Calculations on tetragonal IrCoAl2 in P4/mmm (under uniaxial strain of +2.4% in the [100] direction, other dimensions fixed) with LDA yield a net moment of 0.00 μB/atom.